Simulation summary

ZrCl2 [P-6m2] was studied in HSE06 with spin-orbit coupling where it matters, where its electron band mass equals 0.73 m₀.

Within r2SCAN, Tl2Ge4O9 [P63/m] is found to have an electron band mass of 0.70 m₀.

YCuTe₂ [P3m1, trigonal] was studied in r2SCAN, where its electron band mass equals 0.52 m₀.

Within r2SCAN, La₂SiO₄Te [Pbcm, orthorhombic] is found to have an electron band mass of 5.01 m₀.

Within r2SCAN, InOI [Pmmn, orthorhombic] is found to have an electron band mass of 0.24 m₀.

Within r2SCAN, MgPt3O6 [Cmmm] is found to have an electron band mass of 2.36 m₀.

InGaHfS5 [P-3m1] was studied in r2SCAN+rVV10, where its electron band mass equals 0.33 m₀.

CdInGaS₄ [R3m, rhombohedral] was studied in r2SCAN, where its electron band mass equals 0.21 m₀.

antifluorite Rb₂Te was studied in r2SCAN+rVV10, where its electron band mass equals 0.32 m₀.

Within r2SCAN, Lu₂O₂IBr [R3̄m, rhombohedral] is found to have an electron band mass of 1.21 m₀.

Within r2SCAN, LiHg₂S₂I [Cmc2₁, orthorhombic] is found to have an electron band mass of 0.25 m₀.

KTl(SeH)₂ [I4/m, tetragonal] was studied in r2SCAN, where its electron band mass equals 0.28 m₀.

CdZnGe₂O₆ [C2/c, monoclinic] was studied in r2SCAN, where its electron band mass equals 0.29 m₀.

alpha-PbO2-type GeO2 [Pbcn] was studied in r2SCAN, where its electron band mass equals 0.25 m₀.

Within r2SCAN+D4, stibnite (Sb₂S₃) is found to have an electron band mass of 0.45 m₀.

AgHgSI [P2₁2₁2₁, orthorhombic] was studied in r2SCAN+rVV10, where its electron band mass equals 0.30 m₀.